DFT results

Co-doped Σ17(410)[001] symmetric tilt grain boundary in fcc Cu, substituting for Cu 2.2 Å from the boundary plane, one solute atom per 0.79 nm² by r2SCAN (remark: this method missed its lab check) => energy change on moving the solute from a substitutional site in bulk Cu to the segregation site 0.01 eV